r2SCAN gives AuPdTh4 (I422) an enthalpy of formation of -0.49 eV atom⁻¹. HSEsol gives Cs20As4TeS15F8 (Cm) a volume per atom of 35.7 Å3/atom. r2SCAN+rVV10 predicts that LiB28N28 (P2/m) (remark: the magnetic order is undecided) has a highest magnetic moment on any atom of 0.08 μ_B and a magnetic polarization J of 0.02 T. r2SCAN predicts that TlCrGeSeS3 (P21/m) (remark: the magnetic order is undecided) has a net spin moment of 0.43 μ_B/atom. r2SCAN gives TaSc2C2Br (P-6m2) a percentage of total facet area from the dominant form in the equilibrium morphology of 71 %, an elongation of the Wulff shape of 1, a sphericity of the Wulff shape of 0.63 and a formation energy at a particle size of 5 nm of -0.930 eV atom⁻¹. HSE06 gives ZnPb2SF4 (Pm) a calculated energy gap of 3.77 eV. G0W0 with spin-orbit coupling predicts that Zn2LiBO4 (Pc) has a calculated energy gap of 5.63 eV. r2SCAN predicts that Co5Ge (C2/m) has a volume per atom of 11.1 Å3/atom. HSE06 gives RuBiS (P21/c) a calculated energy gap of 1.02 eV. r2SCAN+rVV10 gives Pd2MgLa2 (P4/mbm) a shear modulus of 23 GPa and a Young's modulus of elasticity of 62 GPa. r2SCAN+rVV10 gives MgLi2SiTe2Se2 (Pmn21) a volume per atom of 26.4 Å3/atom. HSE06 gives Sr3VO8As (R3) a calculated E_g^dir of 5.67 eV.